Computed values

Task: estimate the r²SCAN result for 3R-silver indium oxide.
Answer: high-frequency dielectric constant 5.08, lattice contribution to the permittivity ε<sub>latt</sub> 3.39, real part of the refractive index 2.25, birefringence Δn 0.073, R (below E<sub>g</sub>) 0.149 and electronic polarizability volume 8.12 Å³ per formula unit

Q: What does HSE give for double perovskite La<sub>2</sub>NiTiO<sub>6</sub>?
A: The high-frequency dielectric constant is 4.89, the real part of the refractive index is 2.21, the birefringence Δn is 0.026, the R (below E<sub>g</sub>) is 0.142 and the electronic polarizability volume is 16.4 Å³ per formula unit.